Calculated properties

Calculations on LiSc2O3H (No. 71) with mBEEF (remark: doubtful: it includes the strain energy of another functional's geometry) yield an enthalpy of formation of -2.63 eV/atom. Calculations on TiSnTe4 (No. 156) with SevenNet-0 (machine-learned potential) (remark: doubtful: it includes the strain energy of another functional's geometry) yield an enthalpy of formation of -0.44 eV/atom. With SevenNet-0 (machine-learned potential), we obtain for CsNaCdS2 (No. 119) an enthalpy of formation of -0.96 eV/atom. Calculations on TaNiCu4 (No. 216) with DFT-LDA (remark: doubtful: it includes the strain energy of another functional's geometry) yield an enthalpy of formation of 0.03 eV/atom. With PET-OMat-S (machine-learned potential), we obtain for Mo4CoP (I422) an enthalpy of formation of -0.27 eV/atom. Calculations on WV2N (C2/m) with r²SCAN yield an enthalpy of formation of -0.63 eV/atom. With r²SCAN, we obtain for Lu2Se3 (No. 12) an enthalpy of formation of -2.10 eV/atom. Calculations on ordered Cd0.5Mg0.5S0.25Te0.75 (No. 25) with PET-OMAD-S (machine-learned potential) yield an enthalpy of formation of -0.68 eV/atom. With r²SCAN, we obtain for CdScS2 (No. 166) an enthalpy of formation of -1.37 eV/atom. Calculations on Sc6Pd3LiAg2 (No. 71) with GGA-PBEsol yield an enthalpy of formation of -0.54 eV/atom. Calculations on TiCoCuAl (No. 25) with HSE (remark: doubtful: it includes the strain energy of another functional's geometry) yield an enthalpy of formation of -0.02 eV/atom. With GGA-PBEsol, we obtain for BeHgMnSe3 (No. 44) (remark: not the ground state) an enthalpy of formation of -0.35 eV/atom.